DFT results

Q: What does ωB97X-D3(BJ) give for gaseous WI3 (name: tungsten triiodide)?
A: The W-I distance (center to ligand) is 2.557 Å and the I-W-I angle is 120 degrees.

Q: What does PBE0-D3(BJ) give for gaseous WO2I2?
A: The W-I distance (centre to ligand) is 2.60 Å, the W-O distance (centre to ligand) is 1.687 Å, the intrinsic atomic orbital charge on the central W is 1.46 e and the Bader charge on the central W is 2.39 e.

Task: estimate the PBE0-D3(BJ) result for gaseous WOI4.
Answer: W-I distance (centre to ligand) 2.666 Å, W-O distance (centre to ligand) 1.66 Å, intrinsic atomic orbital charge on the central W 1.16 e and Bader charge on the central W 2.04 e

Q: What does ωB97X-D3(BJ) give for the reaction of WCl6 with HI to form WCl5I and HCl in the gas phase?
A: The W-I distance (new bond in the first product) is 2.61 Å, the W-I Mayer bond order (new bond in the first product) is 1.24, the Hirshfeld charge on the W in the first product is 0.53 e, the H-Cl distance (new bond in the second product) is 1.28 Å and the H-Cl Mayer bond order (new bond in the second product) is 0.99.

Task: estimate the ωB97X-D3(BJ) result for the metathesis reaction WCl5 + SiH2I2 → WCl4I + SiH2ClI in the gas phase.
Answer: W-I distance (new bond in the first product) 2.55 Å, W-I Mayer bond order (new bond in the first product) 1.29, Hirshfeld charge on the W in the first product 0.45 e, Si-Cl distance (new bond in the second product) 2.04 Å, Si-Cl Mayer bond order (new bond in the second product) 1.18 and Hirshfeld charge on the Si in the second product 0.30 e